{"formula": "amorphous SiO₂ with 4.1 OH/nm²", "case": "reaction O-H* + AlMe3 → O-AlMe2* + CH4 (AlMe3 = trimethylaluminium) at a full inhibitor layer of acetic acid (bound by AcOH + OH* → C2H3O2* + H2O; 3.4 per nm²), 10 Pa gas pressure, 1.45 nm² cell", "xc": "transition-state theory on HSE06-D3(BJ)//r2SCAN+rVV10", "remark": "not checked against measurements; one patch of a glass that a learned potential made; the slab has a lower form; with estimated vibrations", "log10 of the net turnover frequency in s⁻¹ at 150 °C, neglecting competing reactions": -1.0, "log10 of the net turnover frequency in s⁻¹ at 250 °C, neglecting competing reactions": -1.1, "log10 of the net turnover frequency in s⁻¹ at 350 °C, neglecting competing reactions": -1.1}
{"formula": "a-Si₃N₄ with 4.3 NH₂/nm² and 4.3 NH/nm²", "case": "reaction [C2H3O2]* + Ru(EtCp)(NC4H4) → EtCp* + [C2H3O2]Ru(NC4H4) (Ru(EtCp)(NC4H4) = (ethylcyclopentadienyl)(pyrrolyl)ruthenium) at a full inhibitor layer of acetic acid (bound by AcOH + NH2* → C2H3O2* + NH3; 4.3 per nm²), less one molecule per cell,, 10 Pa gas pressure, 1.16 nm² cell", "xc": "transition-state theory on rev-vdW-DF2//r2SCAN+rVV10", "remark": "not checked against measurements; from a constrained structure, not a true saddle; its edge-sharing tetrahedra may be unusually reactive; one patch of a glass that a learned potential made; the final products' energy is unknown; the slab has a lower form; with estimated vibrations", "log10 of the net turnover frequency in s⁻¹ at 150 °C, neglecting competing reactions": -53.7, "log10 of the net turnover frequency in s⁻¹ at 250 °C, neglecting competing reactions": -43.8, "log10 of the net turnover frequency in s⁻¹ at 350 °C, neglecting competing reactions": -37.0}
{"formula": "bare copper(111)", "case": "reaction RuO4 → RuO4* (between the inhibitors) at a full inhibitor layer of benzenethiol (bound by PhSH → C6H5S* + ½ H2; 5.4 per nm²), less one molecule per cell,, 10 Pa gas pressure, 1.48 nm² cell", "xc": "transition-state theory on rev-vdW-DF2//r2SCAN+rVV10", "remark": "not checked against measurements; from a constrained structure, not a true saddle; the adsorbed precursor is ionized, so this holds only at about one per cell; the inhibitors move aside, over an unknown barrier; the top may be a constrained point on the way into the layer; with estimated vibrations", "log10 of the net turnover frequency in s⁻¹ at 150 °C, neglecting competing reactions": -3.7, "log10 of the net turnover frequency in s⁻¹ at 250 °C, neglecting competing reactions": -2.9, "log10 of the net turnover frequency in s⁻¹ at 350 °C, neglecting competing reactions": -2.3}
{"formula": "bare Ru(0001)", "case": "reaction Ru(EtCp)2 → C14H17Ru* + H* (by C-H scission; Ru(EtCp)2 = bis(ethylcyclopentadienyl)ruthenium) at a full inhibitor layer of diethyl disulfide (bound by Et2S2 → 2 C2H5S*; 2.5 per nm²), 1.57 nm² cell, gas at 10 Pa", "xc": "transition-state theory on r2SCAN+rVV10", "remark": "not checked against measurements; an unconfirmed saddle; assumes that the H is carried off; the inhibitors move aside, over an unknown barrier; with estimated vibrations", "log10 of the net turnover frequency in s⁻¹ at 150 °C, neglecting competing reactions": -2.9, "log10 of the net turnover frequency in s⁻¹ at 250 °C, neglecting competing reactions": -2.6, "log10 of the net turnover frequency in s⁻¹ at 350 °C, neglecting competing reactions": -2.4}